{"formula": "KSr2PuBr8", "sg": "P2/m", "xc": "r2SCAN+U", "energy above the convex hull [meV atom⁻¹]": 44, "mass per unit volume [g/cm³]": 3.95}
{"formula": "Zn₂Cu₂IrNi₂", "sg": "C2/m, No. 12", "xc": "r2SCAN", "remark": "metallic, and in good metals electrons carry most of the heat", "K/μ": 2.90, "longitudinal sound velocity [km s⁻¹]": 4.92, "transverse acoustic velocity [km s⁻¹]": 2.39, "Debye sound velocity vD [km s⁻¹]": 2.69, "Debye temperature [K]": 349, "minimum lattice contribution to the thermal conductivity [W/mK]": 1.0}
{"formula": "RuCo₂Ba₃O₉", "sg": "Cm, No. 8", "xc": "r2SCAN+U", "first-order pressure coefficient of the electronic gap [meV/GPa]": -29.5, "computed dE_g/d ln V [eV]": 3.36, "computed volume deformation potential of the minimum direct band gap [eV]": 2.91, "normalized volume derivative of the magnetic moment, (V/M)(dM/dV)": 0.87, "B [GPa]": 114}
{"formula": "Pt₃PdNi₇", "sg": "P1, No. 1", "xc": "r2SCAN", "ħω_p [eV]": 4.85, "square root of the mean-square Fermi velocity [×10⁵ m/s]": 3.19, "figure of merit ρ0λ [×10⁻¹⁶ Ω m²]": 9.12, "plasma frequency along the direction where it is lowest [eV]": 4.63, "Drude plasma energy (maximum over directions) [eV]": 5.03, "ρλ product along the best axis [×10⁻¹⁶ Ω m²]": 8.58}
{"formula": "NiYCaS₃", "sg": "Cmcm, No. 63", "xc": "r2SCAN", "ħω_p [eV]": 1.48, "square root of the mean-square Fermi velocity [×10⁵ m/s]": 2.34, "figure of merit ρ0λ [×10⁻¹⁶ Ω m²]": 55.5, "plasma frequency along the direction where it is lowest [eV]": 0.38, "Drude plasma energy (maximum over directions) [eV]": 2.09, "ρλ product along the best axis [×10⁻¹⁶ Ω m²]": 26.5}
{"formula": "BaNaP₃O₉", "sg": "P2₁2₁2₁, No. 19", "xc": "r2SCAN", "effective electron mass in the b direction [m_e]": 0.50, "electron effective mass along c [m_e]": 0.53, "electron effective mass along a [m_e]": 0.53}
{"formula": "BeCdO₂", "sg": "I4̄2d, No. 122", "xc": "r2SCAN", "in-plane (ab) electron effective mass [m_e]": 0.34, "electron effective mass along c [m_e]": 0.35}
{"formula": "Ru₂SrGe₂", "sg": "Fddd, No. 70", "xc": "r2SCAN", "shortest Ru–Ge bond length [Å]": 2.38, "shortest Sr–Ge bond length [Å]": 3.33}